First-principles data

## gaseous MnCp(CO)2(CNMe), name: dicarbonyl(cyclopentadienyl)(methyl isocyanide)manganese
PBE0-D3(BJ)//ωB97X-D3(BJ) results
remark: not checked against measurements; the ion is at best metastable
anion vertical detachment energy: 1.09 eV

## the gas-phase dissociative electron attachment e⁻ + Mn(NH2)(CO)3 → Mn(CO)3⁻ + NH2
ωB97M-V//ωB97X-D3(BJ) results
remark: not checked against measurements; the double hybrid and the other functionals disagree; a ground state's spin is unsure; spin-contaminated
thermochemical threshold energy at 0 K: 2.19 eV

## bare Mo(110) surface, band of the rock of CH3 bonded to Si (mixed with the rock of CH3 bonded to Mo and Si; the lower in wavenumber of 2 such; one mode per cell) at the reacting site after the step SiMe3(NMe2) → SiMe3* + NMe2*, 1.1 nm² cell
PBEsol results
remark: not checked against measurements; the product may have lower forms
infrared intensity (per cell, field normal to the surface): 1.3 km/mol

## zinc-blende GaAs (space group F-43m), Si on As's site next to Zn on Ga's site, charge -1, spin 1/2, about C3v symmetry, nucleus: As with 4 Ga at 2.45 to 2.48 Å, 3.95 Å from the atom with the most spin, mean of 3 alike
DD-PBE0 on HSE06 geometries results
remark: rough, as it's sensitive to the k-mesh
quadrupole coupling eQVzz/h of ⁷⁵As: -6.81 MHz

## amorphous mixed oxide of indium, gallium and zinc in the atomic proportions 2:1:3, O atom (bonded to 2 In and 2 Zn; 2.54 Å from the defect) at two interstitial H from a split H2 (charge 0; as one H on metal and a hydroxyl; the metals nearest to either H are Zn at 1.7 Å, Zn at 1.8 Å, Zn at 2.2 Å, In at 2.6 Å and In at 2.8 Å)
r2SCAN results
remark: not checked against measurements; a learned potential made the glass; with the core hole its sign may differ
initial-state O 1s binding-energy shift (relative to its element's mean in the defect-free film): 0.30 eV
initial-state O 1s binding-energy shift (relative to the same atom without the defect): 0.04 eV

## amorphous Ga-Zn oxide (Ga:Zn = 5:1), Ga atom (bonded to 5 O; 2.95 Å from the defect) at interstitial H (charge -1; as H on metal; nearest metals Ga at 1.6 Å, Zn at 2.2 Å, Zn at 2.8 Å, Ga at 2.9 Å and Ga at 3.0 Å)
LAK on r2SCAN geometries results
remark: such values missed their lab check; a learned potential made the glass; usually not the lowest form at this charge; the sign means little, as η is near 1
quadrupole coupling C_Q of ⁷¹Ga: -7.2 MHz

## Pbcn-Hf0.5Zr0.5O2 containing 3.12 at.% La (cation basis) and 1.56 at.% H (anion basis), stress-free, one quasi-random Zr16Hf15LaO63H cell
r2SCAN+rVV10 results
mean Bader charge of La: 2.15 e
mean Bader charge of Hf: 2.73 e
mean Bader charge of Zr: 2.70 e
mean Bader charge of O: -1.36 e
mean Bader charge of H: -0.63 e

## gas-phase dissociative electron attachment e⁻ + SeMe(OtBu) → Se(OtBu)⁻ + CH3
PBE0-D3(BJ)//ωB97X-D3(BJ) results
remark: not checked against measurements
thermochemical threshold energy at 0 K: 0.77 eV

## GaN, complex formed by arsenic at the nitrogen position and lithium at the gallium position (As_N–Li_Ga), in its lowest form at each charge
HSE06 results
remark: not checked against measurements
change in formation energy at a hydrostatic volume change of -1.5% (charge 0): 175 meV
change in formation energy at a hydrostatic volume change of +1.5% (charge 0): -184 meV
change in formation energy at -2% biaxial strain in the (001) plane (charge 0): 60 meV
change in formation energy at +2% biaxial strain in the (001) plane (charge 0): -170 meV
change in formation energy at -1% strain under uniaxial stress along [100] in the most favourable orientation (charge 0): -133 meV
change in formation energy at +1% strain under uniaxial stress along [100] in the most favourable orientation (charge 0): -101 meV

## reaction Ir(MeCp)(chd)* → Ir(chd)* + (MeCp)* on Ir(111) precovered with 7.4 O per nm², 1.61 nm² cell, chd: 1,3-cyclohexadiene
optB88-vdW//rev-vdW-DF2 results
remark: the same calculation in rev-vdW-DF2 missed its lab check on clean surfaces' barriers; an adsorbed state may be short-lived; the path may rise further; only an estimate, as no saddle converged
activation barrier from the adsorbed reactant: 0.84 eV

## low-density SiO2 glass, reaction Si-O + HCl → Si-Cl + H-O of one molecule with one Si-O bond, at one 1.63 Å bond picked as typical, with the attacked Si bonded to 4 O, and the leaving O to 2 Si at an angle of 127° to the bond, in the product
r2SCAN+rVV10 results
remark: the glass is a bond-switching model
Bader charge of the attacked Si: 3.19 e
Bader charge of the leaving O: -1.49 e
Bader charge of the molecule's Cl: -0.74 e
Bader charge of the transferred H: 0.66 e

## amorphous mixed oxide of indium, gallium and zinc in the atomic proportions 3:2:1, O atom (bonded to 2 In and 1 Zn at 1.88 to 2.07 Å), defect-free, quenched sample 4
r2SCAN results
remark: such values missed their lab check; a learned potential made the glass
quadrupole coupling C_Q of ¹⁷O: 6.03 MHz
field-gradient asymmetry η: 0.20

## HfZrO4 (space group #7), complex formed by fluorine at the oxygen position and yttrium at the hafnium position (F_O–Y_Hf), polar orthorhombic phase, Hf and Zr in alternate (001) planes, charge 0, on the O site with 2 Hf at 2.04 to 2.13 Å and 1 Zr at 2.17 Å
r2SCAN results
Bader charge of O (one atom 4.9 Å from the defect's centre): -1.33 e

## β-Si3N4(0001) with NH2 and NH coverages of 6.0 and 6.0 nm⁻², band of the rock of NH2 bonded to Si (the 2nd highest in wavenumber of 3 such; one mode per cell) at the reacting site before the step N-H* + N-Hf(NH2)3* → (N)2Hf(NH2)2* + NH3 (earlier: HfCl4 binds at N-H and loses Cl as HCl, then NH3 replaces the grafted group's Cl with NH2, releasing HCl (three times)), 1.5 nm² cell
PBEsol results
remark: such values missed their lab check in r2SCAN+rVV10
harmonic wavenumber: 946 cm-1

## a-SiOₓ (x = 1.5, Si44O66 model), reaction Si-O + NH3 → Si-NH2 + H-O of one molecule with one Si-O bond, at one 1.63 Å bond picked for a low transition state, with the attacked Si bonded to 3 O and 1 Si, and the leaving O to 2 Si at an angle of 157° to the bond, with the molecule beside it, before it reacts
r2SCAN+rVV10 results
remark: the glass is a bond-switching model
Bader charge of the attacked Si: 2.63 e
Bader charge of the leaving O: -1.64 e
Bader charge of the molecule's N: -1.19 e
Bader charge of the transferred H: 0.41 e

## gaseous FeCp(SiH3)(CO), name: carbonyl(cyclopentadienyl)(silyl)iron
binary-encounter-Bethe (BEB) theory on Hartree-Fock orbitals with an ωB97M-V threshold results
remark: not checked against measurements
total electron-impact ionization cross section at 8 eV: 0.00637 Å²
total electron-impact ionization cross section at 10 eV: 0.422 Å²
total electron-impact ionization cross section at 12 eV: 1.39 Å²